First-principles data

crystal & space group & method & volume per atom [Å³/atom] \\
\hline
Cs$_{2}$NaSbI$_{6}$ & P2$_{1}$/c & r2SCAN+rVV10 & 43.8 \\
Li2SeO3 & C2/m & optB86b-vdW & 13.7 \\
Y$_{2}$Bi$_{4}$O$_{9}$ (yttrium bismuth oxide) & C222 & r2SCAN meta-GGA & 16.4 \\
Ba$_{2}$HfTiO$_{6}$ (barium hafnium titanium oxide) & Fm-3m & r2SCAN meta-GGA & 13.6 \\